Calculated properties

Task: estimate the PBE result for intermetallic TiPtAl₂ in No. 225 (+0.5% [110] uniaxial strain).
Answer: crystal density 8.091 g/cc, nearest-neighbor distance averaged over all atoms 2.700 Å, shortest Al–neighbor distance in the first coordination shell 2.699 Å, largest Al–ligand distance in the first coordination shell 2.711 Å and ⟨ε⊥⟩ -0.157 %

Task: estimate the PBEsol result for ScAs in F-43m.
Answer: crystal density 3.613 g/cc, nearest-neighbor distance averaged over all atoms 2.616 Å, a-axis lattice constant 6.040 Å and shortest interatomic distance involving Sc 2.616 Å

Task: estimate the PBEsol result for Ga₂RbCsBrCl₅ in No. 44.
Answer: crystal density 3.630 g/cc, nearest-neighbor distance averaged over all atoms 2.697 Å, a-axis lattice constant 7.275 Å, unit-cell edge length b 7.316 Å, c-axis lattice parameter 10.57 Å and average distance from the Ga site to its 6 nearest neighbors 2.601 Å

Q: What does PBE give for intermetallic PdCo₅ in No. 187?
A: The crystal density is 9.463 g/cc, the nearest-neighbor distance averaged over all atoms is 2.471 Å, the a-axis lattice constant is 2.570 Å, the c-axis lattice parameter is 12.30 Å and the average distance from the Co site to its 12 nearest neighbors is 2.537 Å.

Experimentally, SrSnO3 (orthorhombic, Pnma) has a density of 6.56 g/cm³ (powder, X-ray density).
Task: estimate the r²SCAN result for SrSnO3 in Cmcm.
Answer: crystal density 6.346 g/cc, nearest-neighbor distance averaged over all atoms 2.173 Å, a-axis lattice constant 3.194 Å, unit-cell edge length b 10.80 Å, c-axis lattice parameter 7.719 Å and shortest interatomic distance involving Sn 2.058 Å

Task: estimate the rev-vdW-DF2 result for Zr₂SnCGe₂ in No. 156.
Answer: crystal density 5.833 g/cc, nearest-neighbor distance averaged over all atoms 2.444 Å, a-axis lattice constant 3.302 Å, c-axis lattice parameter 13.82 Å and average distance from the Zr site to its first coordination shell 2.540 Å

Q: What does PBE give for lead mercury selenide (Pb₂HgSe₃) in No. 164?
A: The crystal density is 8.404 g/cc, the nearest-neighbor distance averaged over all atoms is 2.946 Å, the a-axis lattice constant is 8.456 Å, the c-axis lattice parameter is 5.436 Å and the average distance from the Pb site to its first coordination shell is 2.996 Å.

Task: estimate the PBEsol result for indium gallium aluminum antimonide (InGa₃Al₃Sb₇) in No. 8.
Answer: crystal density 5.019 g/cc, nearest-neighbor distance averaged over all atoms 2.664 Å, a-axis lattice constant 14.52 Å, unit-cell edge length b 4.382 Å, c-axis lattice parameter 13.15 Å and angle β between the conventional lattice vectors a and c 95.77 degrees